compound	space group	case	functional	remark	result
Ni2Cu4Al9	P-3m1	Ag dopant on a Ni site (Ag_Ni), 1 in 6	r²SCAN	-	substitution energy 2.21 eV
RuCu4Al2	I4mm	-	HISS	-	density of states within about 0.4 eV of the Fermi level 0.447 states/eV per atom
(010) Ti3V2C5 surface	C2/m	8.4 Å film	HSE	-	calculated band gap 0.00 eV
AuIn2Sn2Sb	R-3m	(11-20) surface, 10.7 Å film	GGA-PBEsol	-	surface energy 0.38 J/m2
(001) BaIrP surface	Cmce	3.8 Å film	r²SCAN	-	ionization energy 4.50 eV
(010) CdZn3S3Se surface	Cm	7.8 Å film	N12-SX	-	calculated band gap 3.43 eV
TaNb3Cr8	P-4m2	-	PET-OMat-S (machine-learned potential)	-	volume 14.0 Å³/atom
InAuCuBi	P3m1	neutral In-on-Bi antisite defect (In_Bi), 36-atom cell	r²SCAN	-	mean outward shift of the defect site's first shell of neighbours -0.056 Å; largest shift of a host atom 0.061 Å
(10-10) Mo2PtC surface	P-3m1	5.0 Å film	DFT-LDA	doubtful	density of states within about 0.2 eV of the Fermi level 0.809 states/eV per atom
Ca2Ag4Zn3Al	C222	Li dopant on a Zn site (Li_Zn) (8-fold site), 1 in 9	r²SCAN+SOC	doubtful	density of states within about 0.4 eV of the Fermi level 0.401 states/eV per atom
Ti2ZnGa	P4/mmm	neutral Zn vacancy (V_Zn), 32-atom cell, from the pure elements	GGA-PBEsol	-	defect formation energy 2.04 eV
(11-20) InAlTe2 surface	R3m	10.1 Å film	HSE	doubtful: this k-mesh is coarse for a metal	electron affinity 4.30 eV
beta-lead dioxide	-	Cu dopant on a Pb site (Cu_Pb), 1 in 8	r²SCAN+rVV10	doubtful: the moment doesn't fit the electron count, so bands are partly filled on this k-mesh	net spin moment of the cell 0.531 μB; largest spin moment on one atom 0.242 μB
Hg3Zn2Te5	Imm2	(010) surface, 11.2 Å film	HSE	-	electron affinity 3.91 eV
(11-20) LaInAl surface	P-6m2	11.9 Å film	HSE	-	calculated band gap 0.00 eV
(110) V3Mo2Rh surface	P4/mmm	4.3 Å film	MACE-MPA-0 (machine-learned potential)	-	surface energy 2.31 J/m2